Calculated properties

compound  case  method  remark  result
H/Si(001)-(2×1)  reaction SnH4(g) + H* → SnH3* + H2(g) (exchange with a surface group; the two bonds swap partners) at a surface Ge atom next to Ge, in-plane supercell area 2.36 nm²  HSE06-D3(BJ)//r2SCAN+rVV10  not checked against measurements  adsorption energy before reaction (negative if bound) -0.36 eV; ΔE_rxn from the separated reactants to the separated products -0.77 eV; reaction energy from separated reactants to adsorbed products, before desorption -0.84 eV; energy of desorption of the gaseous product 0.06 eV
H/Si(100)-(2×1) with H-Si-Si-H dimers  etch step (*Si)2(*SiH)SiCl + HF(g) → (*Si)2SiClF + *SiH2 (HF breaking the Si-Si dimer bond), A_cell = 1.18 nm²  rev-vdW-DF2//r2SCAN+rVV10  not checked against measurements  reactant adsorption energy (negative if bound) -0.32 eV; reaction energy from separated reactants to product -1.16 eV
bilayer-stepped 4H-SiC(0001), otherwise H-saturated  reaction H(g) + F* → HF(g) (abstraction by a radical) at a surface C atom at a step's edge, C-H at a neighbouring site, 2.62 nm² periodic surface cell  HSE06-D3(BJ)//r2SCAN+rVV10  not checked against measurements  adsorption energy before reaction (negative if bound) -0.03 eV; ΔE_rxn from the separated reactants to the separated products -1.83 eV; reaction energy from separated reactants to adsorbed products, before desorption -2.01 eV; energy of desorption of the gaseous product 0.17 eV
hydroxylated α-cristobalite SiO2(101) with 4.9 single silanols per nm²  reaction O-Hf(NEtMe)3* + HCOOH → O-Hf(NEtMe)2(O2CH)* + HNEtMe (co-reactant's ligand exchange; following O-H* + Hf(NEtMe)4 → O-Hf(NEtMe)3* + HNEtMe; the grafted Hf is bonded to one O and one OH of the surface), in-plane supercell area 1.63 nm²  ωB97M-V//r2SCAN+rVV10  not checked against measurements  adsorption energy before reaction (negative if bound) -0.74 eV; reaction energy ΔE, separated reactants → separated products, at the most favorable site found -1.11 eV
hydroxyl-covered α-Al2O3(0001) surface bearing 15.3 bridging OH groups nm⁻²  reaction O-H* + Si(nPr)Cl3 → O-Si(nPr)Cl2* + HCl (first ligand exchange), in-plane supercell area 1.37 nm²  rev-vdW-DF2//r2SCAN+rVV10  not checked against measurements  adsorption energy before reaction (negative if bound) -0.62 eV; ΔE_rxn from the separated reactants to the separated products -0.16 eV; reaction energy ΔE, separated reactants → separated products, at the most favorable site found -0.38 eV; reaction energy from separated reactants to adsorbed products, before desorption -0.62 eV; energy of desorption of the gaseous product 0.46 eV
β-ZrF4(100) + 1 ZrF4 unit  ligand transfer F* + Hacac → acac* + HF, which hands acac to the added Zr atom (originally bonded to 6 F), 1.54 nm² slab cell  rev-vdW-DF2//r2SCAN+rVV10  not checked against measurements  adsorption energy before reaction (negative if bound) -1.29 eV; energy of reaction from isolated reactants to desorbed products, with the surface in its most stable structure found -0.71 eV
Ge(100)-(2×1), with one H on each dimer atom  etch step (*Ge)2(*GeH)GeH + H2(g) → (*Ge)(*GeH)GeH2 + *GeH (H2 breaking the Ge-Ge back bond), 1.28 nm² cell  RPBE//r2SCAN+rVV10  not checked against measurements  reactant adsorption energy (negative if bound) 0.07 eV; reaction energy from separated reactants to product 0.98 eV
GaN(10-10) surface without adsorbates  reaction Al(CH3)3(g) → Al(CH3)2* + CH3* (dissociative adsorption; Al(CH3)2 goes to the N atom and CH3 to the Ga atom) at two top atoms that surface each other across a trough (bare Ga and bare N), in-plane supercell area 1.32 nm²  r2SCAN+rVV10  not checked against measurements  adsorption energy before reaction (negative if bound) -2.13 eV; reaction energy relative to the separated reactants -2.45 eV
hydroxylated wurtzite ZnO(0001) with 5.6 bridging OH/nm²  reaction O-H* + SnI4 → O-SnI3* + HI (first ligand exchange), in-plane supercell area 1.08 nm²  RPBE//r2SCAN+rVV10  not checked against measurements; the polar slab has an unscreened field  adsorption energy before reaction (negative if bound) -0.98 eV; ΔE_rxn from the separated reactants to the separated products 0.26 eV; reaction energy from separated reactants to adsorbed products, before desorption 0.53 eV; energy of desorption of the gaseous product -0.26 eV
β-Si3N4(0001) surface with 6.0 NH2/nm² and 6.0 NH/nm²  reaction N-BCl2* + N2H4 → N-BCl(NHNH2)* + HCl (co-reactant's ligand exchange; following N-H* + BCl3 → N-BCl2* + HCl; the grafted B is bonded to one NH of the surface), in-plane supercell area 1.50 nm²  rev-vdW-DF2//r2SCAN+rVV10  not checked against measurements  adsorption energy before reaction (negative if bound) -1.04 eV; ΔE_rxn from the separated reactants to the separated products -0.28 eV; reaction energy from separated reactants to adsorbed products, before desorption -0.65 eV; energy of desorption of the gaseous product 0.37 eV
H-covered AlN(000-1)  reaction H(g) + H* → H2(g) (abstraction by a radical) at a surface N atom, H on three top atoms in four, 1.00 nm² cell  HSE06-D3(BJ)//r2SCAN+rVV10  not checked against measurements  adsorption energy before reaction (negative if bound) -0.01 eV; ΔE_rxn from the separated reactants to the separated products 0.32 eV; reaction energy from separated reactants to adsorbed products, before desorption 0.23 eV; energy of desorption of the gaseous product 0.09 eV
(111)-oriented CaF2 surface  ligand transfer F* + Al(CH3)3 → CH3* + AlF(CH3)2, which hands CH3 to a top Ca atom (originally bonded to 7 F), 1.52 nm² slab cell  r2SCAN+rVV10  not checked against measurements  adsorption energy before reaction (negative if bound) -1.60 eV
InP(100)-(2×2), ending in P dimers with one H each  etch step *PH + HBr(g) → Br (on 2 In) + *PH-H (HBr splitting its H-Br bond), 1.39 nm² slab cell  rev-vdW-DF2//r2SCAN+rVV10  not checked against measurements  adsorption energy before reaction (negative if bound) -0.42 eV; reaction energy from the separated reactants to the product -1.18 eV
clean Si(001)-2x1, one Sb in the nearest non-bonded like site of the top layer  reaction BH3(g) → BH2* + H* (dissociative adsorption) at the two atoms of one dimer (bare Si and bare Si), in-plane supercell area 2.36 nm²  HSE06-D3(BJ)//r2SCAN+rVV10  not checked against measurements  adsorption energy before reaction (negative if bound) -2.20 eV; reaction energy relative to the separated reactants -2.15 eV
amorphous InGaZnO4 surface with an OH density of 6.9 nm⁻²  reaction O-ZnEt* + H2O → O-Zn(OH)* + C2H6 (co-reactant's ligand exchange; following O-H* + ZnEt2 → O-ZnEt* + C2H6; the grafted Zn is bonded to two O of the surface), in-plane supercell area 1.16 nm²  rev-vdW-DF2//r2SCAN+rVV10  not checked against measurements; one patch of a glass that a learned potential made  adsorption energy before reaction (negative if bound) -0.84 eV; ΔE_rxn from the separated reactants to the separated products -0.14 eV; reaction energy ΔE, separated reactants → separated products, at the most favorable site found -0.80 eV; reaction energy from separated reactants to adsorbed products, before desorption -0.42 eV; energy of desorption of the gaseous product 0.28 eV
RuAl(110) at zero adsorbate coverage  etch step CCl4(g) → CCl3 (on 1 Ru) + Cl (on 1 Ru), where the CCl3 is held only through its Cl, with no bond from its C to the surface (CCl4 breaking its C-Cl bond), 1.00 nm² slab cell  rev-vdW-DF2//r2SCAN+rVV10  not checked against measurements; its electronic state is in doubt; r2SCAN+rVV10's magnetism here may be an artefact  adsorption energy before reaction (negative if bound) -1.26 eV
hydroxylated monoclinic HfO2(001) with 7.6 bridging OH/nm²  reaction O-H* + MoO2Cl2 → O-MoO2Cl* + HCl (first ligand exchange), in-plane supercell area 1.06 nm²  HSE06-D3(BJ)//r2SCAN+rVV10  not checked against measurements  adsorption energy before reaction (negative if bound) -2.22 eV; ΔE_rxn from the separated reactants to the separated products -1.46 eV; reaction energy from separated reactants to adsorbed products, before desorption -1.88 eV; energy of desorption of the gaseous product 0.42 eV
rutile SnO2(110), hydroxylated with 4.7 terminal OH/nm² and 4.7 bridging OH/nm²  reaction O-H* + GaEt3 → O-GaEt2* + C2H6 (first ligand exchange), in-plane supercell area 1.29 nm²  HSE06-D3(BJ)//r2SCAN+rVV10  not checked against measurements; sensitive to the slab's thickness  adsorption energy before reaction (negative if bound) -1.08 eV